compound, space group, system, method, atomic volume [Å3/atom]
ordered W0.375Mo0.625N, P-3m1, P = 3 GPa, PBEsol, 9.8